Computed values

Q: What does RPBE on rescaled rev-vdW-DF2 geometries give for Si in place of one Mo atom 1.1 Å below the Si-terminated tetragonal MoSi2(112) surface (Si shifts off the site during geometry optimization) (remark: the same calculation in rev-vdW-DF2 missed its lab check on pure metals; a host atom moved far off its site)?
A: The substitution energy of Si for Mo relative to bulk Si and bulk Mo is 3.13 eV and the solute segregation energy (zero at the corresponding site 5.0 Å deep, negative where this site is more stable) is -0.89 eV.

Q: What does one-shot HSE06 on r2SCAN+rVV10 orbitals and geometries give for a vacuum-separated HfO2 (100) slab containing 5 cation planes and constructed from the tetragonal structure (space group P42/nmc) (indices defined for lattice constants 3.6, 3.6, 5.2 Å, nothing adsorbed) (remark: this method missed its lab check; the k-mesh can miss a band edge)?
A: The ionisation energy from the bulk band edge (mean of both faces) is 6.90 eV.

Q: What does harmonic transition-state theory on r2SCAN+rVV10//rev-vdW-DF2 give for the elementary step AlBrCl* + * → AlCl* + Br* on Al3Ta(110) with Al termination (remark: the same calculation in rev-vdW-DF2 missed its lab check on barriers)?
A: The log10 of the rate constant of the forward reaction in s⁻¹ at 200 °C is 5.4, the log10 of the rate constant of the forward reaction in s⁻¹ at 300 °C is 6.6, the log10 of the rate constant of the forward reaction in s⁻¹ at 400 °C is 7.5 and the log10(k_rev/s⁻¹) at 300 °C, per site at unit coverages is 11.4.

Task: estimate the DLPNO-CCSD(T)/CBS//B3LYP-D4 plus ωB97M-V/SMD solvation result for Si–N bond rupture upon HF attack on the silicon nitride model compound Si(NH2)F2-NHSiH3 in aqueous media (with 3 extra explicit water molecules and 1 M etchant, via an associative route) (remark: this method missed its lab check; ωB97M-V's Si-N barriers are far below those from measured etch rates).
Answer: effective activation Gibbs energy at 25 °C (maximum rise above the lowest preceding minimum, reactants included) 47.7 kJ mol⁻¹ and log10 of the Eyring rate constant per bond (s⁻¹) at 25 °C and 1 M etchant 4.4